At the DFT (r2SCAN) level, a (101) slab of Ta3B2 (thickness ~9 Å, Nb replacing the outermost Ta atoms) shows a vacuum work function of 3.79 eV. According to DFT (r2SCAN), a silicon-for-gallium substitution (SiGa) in hexagonal Y2Ir3Ga in P63/mmc, hexagonal (1 out of 6) has an average DOS within approximately ±0.4 eV of the Fermi level of 0.539 states/eV per atom. At the DFT (r2SCAN) level, a neutral Te vacancy (site 3 of 3) in a sheet of Bi2Te3 (30-atom cell) shows an ionization potential (IP) of 4.95 eV. According to DFT (r2SCAN), a neutral copper vacancy defect (VCu) in monoclinic YPd8Cu4 in C2/m, monoclinic (26-atom supercell, elemental reference states) has an E_form of 1.30 eV. According to DFT (PBEsol), an arsenic-for-sulfur substitution (AsS) in monoclinic Ba3SSe2 in C2/c, monoclinic (1 out of 6) (remark: doubtful: two programs disagree under PBEsol) has a maximum spin magnetic moment on a single atom of 0.570 Bohr magnetons. At the DFT (r2SCAN) level, a chromium-for-vanadium substitution (Cr_V) (8-fold site) in tetragonal V7Sn in I4/mmm, tetragonal (1 out of 28) shows an average DOS within approximately ±0.4 eV of the Fermi level of 1.081 states/eV per atom. According to HSE06+D3(BJ), monoclinic digallium pentatelluride in C2/m, monoclinic has a direction-averaged hole mass m_h (harmonic mean) of 0.229 m_e, a shear modulus (VRH average) of 19.95 GPa, an E_Hill of 48.50 GPa, a highest Γ-point phonon frequency of the simulation cell of 260.5 cm⁻¹ and a Voigt-Reuss-Hill Poisson ratio ν_VRH of 0.216. At the r2SCAN+rVV10 level, a (11-20)-oriented surface of trigonal CsMnVCl6 in P312, trigonal (6.3 Å thin film) shows an ionization potential (IP) of 6.29 eV. According to DFT (r2SCAN), a (110)-oriented surface of cubic ZrRhAs in F-43m, cubic (4.3 Å thin film) has a γ_surf of 1.73 J m-2. At the hybrid DFT (HSE06) level, a (110)-oriented surface of tetragonal AgBSe2 in I-42d, tetragonal (8.0 Å thin film) shows a theoretical energy gap of 2.60 eV. At the DFT (r2SCAN) level, rhombohedral BaRh2Zn in R3m, rhombohedral shows an average DOS within approximately ±0.4 eV of the Fermi level of 0.808 states/eV per atom. According to DFT (PBEsol), Mg2ZnHgSSe3 in Pm has a mean separation ⟨d⟩ between magnesium and its 4 closest neighbors of 2.527 Å and a mean separation ⟨d⟩ between zinc and its 4 closest neighbors of 2.453 Å. According to hybrid DFT (HSE06), a tin-for-phosphorus substitution (SnP) in tetragonal Al4PAs3 in P-4m2, tetragonal (1 out of 4) (remark: doubtful: a missing or small moment may come from starting with too little spin, or none) has a theoretical largest energy gap near the Fermi level of 1.188 eV and a theoretical energy of the lowest unoccupied state relative to the highest occupied state of 0.000 eV. At the hybrid DFT (HSE06) level, MgTi2Sn in P4/mmm shows an average DOS within approximately ±0.4 eV of the Fermi level of 0.646 states/eV per atom. At the hybrid DFT (HSE06) level, Si substituting for P (next to 4 Al) in In3Al3P2As4 in P3m1 (1 in 6) (remark: doubtful: the k-mesh, or the interpolation on it, may be too coarse) shows a theoretical largest energy gap near the Fermi level of 1.270 eV. At the DFT (r2SCAN) level, Hf substituting for Y in YIrBi in P31m (1 in 9) shows a length of lattice vector a of 7.593 Å, a unit cell dimension c of 4.017 Å, an average distance from the dopant site to its 11 nearest neighbors of 3.057 Å and a per-atom volume change ΔV/V_0 of -0.699 %. According to DFT (PBEsol), tetragonal ScRu4Sn3 in I4/mmm, tetragonal has a C33 of 335.4 GPa, a C44 of 99.23 GPa, a Voigt-Reuss-Hill Poisson ratio ν_VRH of 0.278, a longitudinal sound velocity v_l (polycrystalline) of 5.637 km/s, a shear sound speed (polycrystalline) of 3.124 km/s and a θ_D from elastic constants of 411.1 K. According to hybrid DFT (HSE06), monoclinic Cu3AgCd2Ge2S4Se4 in C2, monoclinic has an atomic volume of 22.4 Å³/atom. At the PBEsol+SOC level, a (110)-oriented surface of cubic ScZrRuFe in F-43m, cubic (4.5 Å thin film) shows a γ_surf of 2.02 J m-2. According to hybrid DFT (HSE06), a gallium-for-tin substitution (GaSn) (next to 3 In, 4 Ni and 2 Rh) in orthorhombic RhNi5In3Sn3 in Pmm2, orthorhombic (1 out of 6) has an average DOS within approximately ±0.4 eV of the Fermi level of 0.343 states/eV per atom. According to PET-MAD-S 1.6 (machine-learned potential), tetragonal TaPd5Zn4 in P4/mmm, tetragonal has a C44 of 88.11 GPa, a Voigt-Reuss-Hill Poisson ratio ν_VRH of 0.350, a longitudinal sound velocity v_l (polycrystalline) of 4.278 km/s, a shear sound speed (polycrystalline) of 2.056 km/s and a θ_D from elastic constants of 282.9 K. At the r2SCAN+D3(BJ) level, Te substituting for Se (next to 3 Pt) in HfPtS2Se2 in P3m1 (1 in 8) shows a length of lattice vector a of 3.671 Å, a unit cell dimension c of 11.50 Å, an average distance from the dopant site to its 3 nearest neighbors of 2.613 Å and a per-atom volume change ΔV/V_0 of 1.890 %. At the r2SCAN+SOC level, tetragonal Sc7TaAg4Zn4 in I4/mmm, tetragonal (intermediate defect pair) shows an average DOS within approximately ±0.4 eV of the Fermi level of 0.768 states/eV per atom. According to DFT (r2SCAN), tetragonal Rh3CoAl4 in P4/mmm, tetragonal has a length of lattice vector a of 2.953 Å, a unit cell dimension c of 11.71 Å, a mass per unit volume of 7.732 g/cm3, an average distance from each atom to its closest neighbor of 2.533 Å and a mean separation ⟨d⟩ between cobalt and its 8 closest neighbors of 2.483 Å. According to DFT (r2SCAN), tetragonal Sc4HfCu5 in P4/mmm, tetragonal has a length of lattice vector a of 3.225 Å, a unit cell dimension c of 16.30 Å, a mass per unit volume of 6.626 g/cm3, an average distance from each atom to its closest neighbor of 2.788 Å and a minimum nearest-neighbour distance of 2.759 Å. At the DFT (PBEsol) level, Ba2Zn2SeS3 in Pm shows a shear modulus (VRH average) of 14.73 GPa, an E_Hill of 37.70 GPa, an energy relative to the composition-weighted average of BaZnSe2 and BaZnS2 in their P42/m forms of -0.230 meV atom⁻¹, a Voigt-Reuss-Hill Poisson ratio ν_VRH of 0.280, a longitudinal sound velocity v_l (polycrystalline) of 3.535 km/s and a shear sound speed (polycrystalline) of 1.955 km/s. At the PBEsol+DMFT level, neutral hydrogen at an interstitial site (H_i) in trigonal Mg3MnN3 in P-3, trigonal (calculated in a cell of 42 atoms) shows a largest lasting magnetic moment of any d shell in the paramagnetic regime of 2.516 Bohr magnetons and an instantaneous d-shell moment (maximum over sites) of 2.888 Bohr magnetons. According to vdW-DF-cx, a (10-10)-oriented surface of hexagonal Ca3Pd2In3Ge in P-62m, hexagonal (6.6 Å thin film) has a vacuum work function of 2.39 eV. According to DFT (r2SCAN), a nickel-for-rhodium substitution (NiRh) (next to 3 Cr and 9 Rh) in hexagonal CrRh3 in P-6m2, hexagonal (1 out of 27) has an average DOS within approximately ±0.4 eV of the Fermi level of 1.082 states/eV per atom. At the AM05 level, a (101)-oriented surface of tetragonal InGa2Te4 in I-42m, tetragonal (16.3 Å thin film) (remark: doubtful: it includes the strain energy of another functional's geometry) shows a γ_surf of 0.25 J m-2. According to DFT (r2SCAN), a (101)-oriented surface of tetragonal Ag3Cu7 in P4/mmm, tetragonal (11.2 Å thin film) has a γ_surf of 1.47 J m-2. According to DFT (r2SCAN), a beryllium-for-nickel substitution (BeNi) in Cu3Au-type Ni3In (1 out of 24) has an average DOS within approximately ±0.4 eV of the Fermi level of 0.743 states/eV per atom, an electron spin polarization in an energy window around E_F of -44.41 %, a net magnetic moment of the simulation cell (spin only) of 5.56 Bohr magnetons and a maximum spin magnetic moment on a single atom of 0.389 Bohr magnetons.